First-principles data

formula & case & method & remark & XPS chemical shift of Se 3d5/2 vs. Se bonded to 2 H in H2Se(g) (adsorbate-free surface work function added) [eV] \\
\hline
bare cubic TaN(100), distorted & Se atom (in HSe; bonded to H, and to 2 Ta of the surface) of reacted H2Se (split into HSe (on Ta) and H (on N)), coverage 0.65 per nm² & PBEsol ΔSCF on r2SCAN+rVV10 geometries & not checked against measurements; the thin slab distorts; the surface is metastable, as it has a lower form; the slab is probably too thin, so it may be 0.4 eV off; other products may be lower & -4.17 \\